Crystal  Space group  System  Functional  Remark  Result
bixbyite In2O3  Ia-3  Hf on In's site, charge +1, on the In site with 6 O at 2.13 to 2.23 Å  DFT (r2SCAN)  such values missed their lab check, which had only other elements  initial-state In 3d binding-energy shift from the perfect crystal (mean over 6 atoms 3.4 Å from the defect's centre) 0.42 eV; initial-state In 3d binding-energy shift from the perfect crystal (one atom 3.9 Å from the defect's centre) 0.32 eV
zinc-blende indium phosphide  -  H–H defect pair (H_i–H_i), in the q = 0 charge state  DFT (r2SCAN)  such values missed their lab check, which had only other elements; one k-point can split like atoms by about 0.3 eV  initial-state In 3d binding-energy shift from the perfect crystal (mean over 4 atoms 2.6 Å from the defect's centre) 0.06 eV; initial-state P 2p binding-energy shift from the perfect crystal (mean over 2 atoms 2.9 Å from the defect's centre) 0.00 eV; initial-state P 2p binding-energy shift from the perfect crystal (mean over 4 atoms 3.0 Å from the defect's centre) -0.04 eV; initial-state In 3d binding-energy shift from the perfect crystal (mean over 4 atoms 4.9 Å from the defect's centre) 0.00 eV